Formula	Case	Method	Remark	Result
amorphous In-Ga-Zn-O (In:Ga:Zn = 3:1:1)	In atom (bonded to 5 O; 3.15 Å from the defect) at an O vacancy (charge +2; the missing O was bonded to 3 In; nearest metals In at 2.6 Å, In at 2.6 Å, In at 2.7 Å, In at 3.1 Å and In at 3.5 Å)	DFT (r2SCAN)	not checked against measurements; a learned potential made the glass; without the cell's charged background, about 0.2 eV higher per unit of positive charge; with the core hole its sign may differ	In 1s BE shift (initial state only) vs. mean In BE of the defect-free film 0.22 eV; defect-induced initial-state shift in the In 1s binding energy of the same atom 0.04 eV
surface reaction CCHCHCC_ads → CHCHC_ads + C2_ads over Mo(321)	-	r2SCAN+rVV10//rev-vdW-DF2	not checked against measurements	ΔE_r (each adsorbed species calculated separately) -0.33 eV